MnWMoO6 (space group Pc) | r²SCAN+U | total magnetic moment per atom: 0.33 μB/atom
WMn2Co4Ge (space group I41/amd), transition: Curie | PBE force theorem, Monte Carlo | force-theorem Curie point: 953 K
Sr3Ca5Ni (space group P3m1), no spin | DFT-r2SCAN | atomic volume: 42.9 Å^3/atom
LaZnPb (space group P63/mmc) | DFT-r2SCAN | density: 8.38 g/cm^3 | formation energy ΔE_cp relative to the most competing phases: -58 meV atom⁻¹ | atomisation energy per atom: 3.40 eV/atom | electronic density of states at the Fermi level N(E_F): 0.09 per eV per atom